Simulation summary

Compound	Space group	System	observed	Method	Calculated band gap [eV]
PbSnS2	C2/m	(010) surface, 6.2 Å film	bulk PbSnS2 (Pnma): optical gap 1.05 eV	HISS	0.9